Computed values

| Crystal | Symmetry | System | Functional | Remark | Theoretical VBM–CBM gap [eV] | measured |
|---|---|---|---|---|---|---|
| (001) BaMgS2 surface | Pnma, No. 62 | 6.9 Å thick film | hybrid DFT (HSE06) | - | 3.2 | - |
| FeCo6Ni2 | - | (001) surface slab, ca. 10 Å thick, in the ordered crystal's own setting, outermost Co sites occupied by Pd | DFT (PBEsol) | - | 0.0 | - |
| (11-20) LaIrNi2 surface | R3m, No. 160 | 4.2 Å thick film | hybrid DFT (HSE06) | - | 0.0 | - |
| Zr2TaSe5Te | Cm, No. 8 | two-dimensional structure, 1-layer | HSE06+D3(BJ) | - | 0.0 | - |
| Ba2LaRuS6 | Fm-3m, No. 225 | - | SOGGA | not the ground state | 0.0 | - |
| (11-20) BaHfAs2 surface | P63/mmc, No. 194 | 6.0 Å thick film | hybrid DFT (HSE06) | - | 0.0 | - |
| lithium hexafluoroplatinate(IV) | P42/mnm, No. 136 | (100) slab, 9.3 Å thick film | HISS | - | 2.1 | - |
| (110) dicopper oxide surface | Cmcm, No. 63 | 13.1 Å thick film | HSE12s | - | 2.0 | bulk Cu2O (phase not stated): band gap = 2.16 eV (77 K, series limit of exciton peaks n = 2 to 5, optical absorption) |
| AsNF2 | Cmc21, No. 36 | - | TASK | - | 4.9 | - |
| BaCaF2 | R-3m | - | DFT (r2SCAN) | - | 0.0 | - |
| Ge2PtS2Te2 | C2/m | sheet, 2 layers | DFT (LDA) | - | 0.6 | - |
| AuCu4 | I4/m, No. 87 | - | hybrid DFT (HSE06) | - | 0.0 | - |
| TaNb2Si2 | P4/mbm | - | hybrid DFT (HSE06) | - | 0.0 | - |
| CrAl | Imma, No. 74 | - | TASK | - | 0.0 | - |
| (001) TiNi2Cu surface | Pmmn, No. 59 | 8.7 Å thick film | hybrid DFT (HSE06) | - | 0.0 | - |
| (11-20) Pt2NiGe4 surface | R-3m, No. 166 | 9.8 Å thick film | SOGGA | - | 0.0 | - |
| Sr3LiIn2 | P2/m | - | hybrid DFT (HSE06) | - | 0.0 | - |
| ordered Cu2GeTe1.5Se1.5 | P1, No. 1 | - | HLE16 | - | 0.3 | - |
| (001) TlZnCl3 surface | C2/m, No. 12 | 4.9 Å thick film | HSE12 | - | 5.7 | - |
| Au5Cu | P4/mmm, No. 123 | - | HISS | - | 0.0 | - |
| ScTiCu4Ga2 | P4/mmm, No. 123 | - | DFT (r2SCAN) | - | 0.0 | - |
| (010) K2BeO2 surface | P21/c, No. 14 | 5.7 Å thick film | hybrid DFT (HSE06) | - | 2.8 | - |
| BaIn3Bi | - | (100) surface slab, film thickness ~7 Å | hybrid DFT (HSE06) | - | 0.0 | - |
| TiSiC2 | Pmc21 | - | TASK | - | 1.1 | - |
| (100) Hf2CuGa2 surface | P4/mbm, No. 127 | 12.7 Å thick film | hybrid DFT (HSE06) | - | 0.0 | - |
| (10-10) PdAgSn2 surface | P-3m1, No. 164 | 10.8 Å thick film | HSE03 | - | 0.0 | - |
| ordered CdS0.25Te0.75 | P-43m, No. 215 | - | hybrid DFT (HSE06) | - | 1.4 | - |
| GaAlNSb | Cc, No. 9 | - | LDA (VWN) | - | 0.4 | - |
| (10-10) wurtzite lithium bromide surface | - | 3.6 Å thick film | hybrid DFT (HSE06) | - | 6.4 | bulk LiBr (NaCl structure, Fm-3m): band gap = 7.95 eV |
| (11-20) Ti2PtAgAl2 surface | P-6m2, No. 187 | 4.4 Å thick film | HSE03 | - | 0.0 | - |
| IrPt2NiAl4 | Fmm2 | - | SCAN+rVV10 | - | 0.0 | - |
| ordered Hf2NiAs0.75P0.25 | Cm, No. 8 | - | hybrid DFT (HSE06) | - | 0.0 | - |